1. TiNb3 (P4/mmm): LDA average volume per atom 16.8 Å³/atom
2. GeSi3 (P-4m2), +1.5% biaxial strain in the (001) plane: Tersoff (force field) average volume per atom 21.0 Å³/atom
3. Mg2BeHgZn2TeS5 (P1): r2SCAN average volume per atom 21.9 Å³/atom
4. VBr2 (P-3m1): BEEF-vdW average volume per atom 28.1 Å³/atom